[DFT-r2SCAN] Gd₅Y₃O₁₂ (I2₁2₁2₁), (011) face, terminated by GdO₃ over GdY, GdO₃ and GdO₂, from the bulk band edges: E_vac − E_VBM = 4.78 eV
[r2SCAN+rVV10 with HSE06 band edges] HgCdTe₂ (P3m1), Te-on-Hg antisite (remark: further charges may be stable): ZPL position for electron capture by a center of charge +1 = 0.39 eV, Franck-Condon shift d_FC for capture of an electron by a center of charge +1 = 0.36 eV, ⟨ħω⟩ (e⁻ capture, initial q = +1) = 12 meV, classical NMP barrier (e⁻ capture, initial charge state +1) = 0.00 eV
[r2SCAN+U] 4H-BaSrMn₂O₆, (101̄0) face, terminated by a half-occupied layer of Ba₂O₂ over 2 O, from the bulk band edges: E_vac − E_VBM = 4.51 eV
[r2SCAN with HSE06 band edges] Ti₂SnO₆ (P3̄1m) (remark: only lower bounds): Fermi-level limit for hole doping measured upward from the top of the valence band = 1.71 eV, n-type doping limit (E_CBM − E_F) = -0.24 eV
[r2SCAN+rVV10 with HSE06 band edges] Ba6Te3SeS2 (C2/m), interstitial H, in the growth that favours it most: E_f(q = +1, E_F = E_VBM) = 0.35 eV, E_f(q = 0, E_F = E_VBM) = 2.17 eV, E_f(q = -1, E_F = E_VBM) = 2.89 eV
[DFT-HSE06] HfSiO₄ (hafnium silicate) (I4₁/amd), Mo dopant on a Si site: charge-state transition level (+1/+2) referenced to the VBM = 2.80 eV, charge-state transition level (+1/+2) under the CBM = 4.44 eV, charge-state transition level (0/+1) referenced to the VBM = 3.64 eV, charge-state transition level (0/+1) under the CBM = 3.59 eV, charge-state transition level (-1/0) referenced to the VBM = 5.07 eV, charge-state transition level (-1/0) under the CBM = 2.17 eV
[r2SCAN with HSE06 band edges] olivine-type Mg₂SiS₄ (Pnma), Si self-interstitial: number of singly occupied orbitals in the +4 charge state = 0.00, number of singly occupied orbitals in the +2 charge state = 0.00, number of singly occupied orbitals in the 0 charge state = 0.00, number of singly occupied orbitals in the -1 charge state = 1, number of singly occupied orbitals in the -2 charge state = 0.00
[DFT-HSE06] Rb₂CuTaSe₄ (Fddd), Se self-interstitial: charge-state transition level (0/+1) referenced to the VBM = 0.21 eV, charge-state transition level (0/+1) under the CBM = 2.69 eV, charge-state transition level (-1/0) referenced to the VBM = 2.44 eV, charge-state transition level (-1/0) under the CBM = 0.47 eV
[DFT-r2SCAN] SrRu₃O₉ (P2₁/m), (010) face, terminated by SrO₃ over 3 O and, on the other side, terminated by 3 O over 3 Ru: surface energy γ̄ (mean of top and bottom surfaces) = 0.91 J/m^2, mean direction-averaged surface stress (tensile positive) = 1.0 N/m
[DFT-HSE06] CuAlTeS (I2₁2₁2₁), (110) face, terminated by CuAlS₂ over CuAlTe₂, from the bulk band edges: electron affinity (EA) = 3.96 eV
[r2SCAN with HSE06 band edges] Ag2GaBO4 (I-4), Si on B's site, in equilibrium with the phases into which the crystal would decompose (remark: further charges may be stable): formation energy ΔE_f with the Fermi level at the center of the bandgap = 0.10 eV
[r2SCAN with HSE06 band edges] Sr₃Ge₂B₆O₁₆ (P1̄), Al dopant on a Ge site (remark: further charges may be stable): emission bandwidth at 300 K for electron capture by a center of charge 0 = 0.87 eV
[r2SCAN+rVV10] Sn4Te5 (P-3m1): minimum Sn–Te interatomic distance = 2.96 Å
[DFT-r2SCAN] 3R-copper indium oxide, neutral vacancy on the Cu sublattice, Cu-rich growth conditions: energy of formation = 1.17 eV
[DFT-HSE06] Sr3GaN3 (P63/m), (10-11) surface, ending in Sr over N, from the bulk band edges: electron affinity (EA) = 1.26 eV
[r2SCAN with HSE06 band edges] Sc₄In₂O₉ (P3̄c1), Sc self-interstitial (remark: further charges may be stable): charge-state transition level (+2/+3) referenced to the VBM = 3.79 eV, charge-state transition level (+2/+3) under the CBM = 1.64 eV, charge-state transition level (+1/+2) referenced to the VBM = 4.60 eV, charge-state transition level (+1/+2) under the CBM = 0.83 eV
[DFT-HSE06] Cs₃Y₂Br₉ (R3̄c), (101̄1) face, terminated by Br (out of CsBr₂) over Br, CsBr (out of CsBr₂) and Y, from the bulk band edges: E_vac − E_VBM = 7.70 eV
[r2SCAN+rVV10] AgTa2F12 (P-1), (001) surface, ending in F over F and TaF: μ_loc (topmost Ag atoms) = 0.62 μB
[DFT-r2SCAN] CaLaPtCu (Amm2), (011) face, terminated by Ca over Pt: vacuum work function = 2.51 eV
[DFT-r2SCAN] Chevrel-phase TbMo₆S₈: formation energy = -1.07 eV/atom
[DFT-r2SCAN] BaNiIn (C2/m), (100) face, terminated by In over Ba: direction-averaged surface stress (tensile positive) = 0.1 N/m
[DFT-r2SCAN] Nd₂GeO₅ (P2₁/c), neutral vacancy on the Ge sublattice, Ge-rich growth conditions: net magnetic moment change without the 4f contribution = 0.0 μB
[r2SCAN+rVV10] Sn₄Se₃S (Pm), (101̄) face, terminated by Sn over Se and S and, on the other side, terminated by Se over Sn: surface energy γ̄ (mean of top and bottom surfaces) = 0.43 J/m^2, mean direction-averaged surface stress (tensile positive) = 0.7 N/m
[DFT-r2SCAN] ferroelectric orthorhombic hafnium oxide, complex formed by a Si dopant on a Hf site and a Si dopant on a Hf site: charge-state transition level (0/+1) referenced to the VBM = 0.41 eV, charge-state transition level (-2/0) referenced to the VBM = 3.80 eV
[RPA+ on HSE06's orbitals] tetragonal strontium titanate, O diffusion via vacancies, 2+ charge state (remark: not checked against measurements): hopping barrier ΔE_m for the shortest site-to-site jump (2.77 Å) = 0.57 eV
[r2SCAN+rVV10] SrAl₂Te₂Se₂ (Cccm), (011) face, terminated by TeSe over SrAl₂: surface energy = 0.30 J/m^2
[DFT-r2SCAN] NaLuS₂ (sodium lutetium sulfide) (R3̄m), self-localized hole (remark: no self-trapped carrier was found): self-trapping energy = 0.00 eV
[r2SCAN with HSE06 band edges] Rb₃AuGe₄ (Pmmn), H in an interstitial position, growth conditions most conducive to defect formation (remark: further charges may be stable): E_f(q = +1, E_F = E_VBM) = 0.67 eV, E_f(q = -1, E_F = E_VBM) = 2.31 eV
[r2SCAN+rVV10 with HSE06 band edges] MgHgZn₂Se₄ (I4̄2m), vacancy on the Mg sublattice, growth conditions most conducive to defect formation (remark: further charges may be stable): E_f(q = +2, E_F = E_VBM) = 1.03 eV, E_f(q = 0, E_F = E_VBM) = 1.62 eV, E_f(q = -1, E_F = E_VBM) = 2.43 eV, E_f(q = -2, E_F = E_VBM) = 3.27 eV
[DFT-r2SCAN] Au₂NbVS₄ (P6̄m2), (0001) face, terminated by S over V: vacuum work function = 5.99 eV
[DFT-HSE06] Bi2Cu2O2TeSe (P4mm), (102) surface, ending in O over Cu and Te, from the bulk band edges: electron affinity (EA) = 4.10 eV
[r2SCAN with HSE06 band edges] NbFeSb (niobium iron antimonide) (F4̄3m), Ge dopant on a Sb site: charge-state transition level (-1/0) referenced to the VBM = 0.01 eV, charge-state transition level (-1/0) under the CBM = 1.25 eV